Computed values

* Zr2Ir (space group I4/mcm): PBEsol formation enthalpy -0.7 eV/atom